bismuth diselenide (BiSe₂) in C2/m was studied in r2SCAN with spin-orbit coupling, where its inversion energy by r2SCAN (negative if inverted) equals 0.67 eV.